Computed values

Within TASK, interstitial H near the SiO<sub>2</sub>/Al<sub>0.25</sub>Ga<sub>0.75</sub>N interfaces on both polar faces (0.0 Å into the amorphous SiO2 from interface 2, the N face, (000-1), of Al0.25Ga0.75N against SiO2, bonded to 1 O at charge +1, bonded to 1 N at charge -1) (remark: one site in one model; a metastable level in HSE06; the H stays a proton, with its electrons on the stack's own atoms; the same calculation in HSE06 missed its lab check) is found to have a thermodynamic charge transition level ε(0/-1) referenced to the Al<sub>0.25</sub>Ga<sub>0.75</sub>N valence band maximum of 2.98 eV.
substitutional Ga on the Si site near the interface of Si<sub>3</sub>N<sub>4</sub> on the polar faces of Al<sub>0.25</sub>Ga<sub>0.75</sub>N (2.8 Å into the amorphous Si3N4 from interface 2, the N face, (000-1), of Al0.25Ga0.75N against Si3N4, at a site bonded to 4 N) was studied in r²SCAN (remark: one site in one model; involves a charge at which the stack's own anions bond to each other; not converged with the cell's size; the same calculation in HSE06 missed its lab check), where its thermodynamic charge transition level ε(+1/-1) referenced to the Al<sub>0.25</sub>Ga<sub>0.75</sub>N valence band maximum equals 1.21 eV.
an N vacancy near the interface of Al2O3 on Al0.25Ga0.75N(0001) (3.5 Å into the Al0.25Ga0.75N from interface 2, the N face, (000-1), of Al0.25Ga0.75N against Al2O3, at a site bonded to 4 Ga) was studied in HSE (remark: one site in one model; not converged with the cell's size; this method missed its lab check), where its thermodynamic charge transition level ε(+3/+1) referenced to the Al<sub>0.25</sub>Ga<sub>0.75</sub>N valence band maximum equals 1.07 eV, its E<sub>C</sub> − E<sub>t</sub> (+3/+1, Al<sub>0.25</sub>Ga<sub>0.75</sub>N) equals 2.65 eV, its (+3/+1) charge transition level above the VBM of amorphous Al<sub>2</sub>O<sub>3</sub> equals 2.10 eV and its separation between the amorphous Al<sub>2</sub>O<sub>3</sub> conduction-band edge and the +3/+1 trap level, E<sub>C</sub> − E<sub>t</sub> equals 3.33 eV.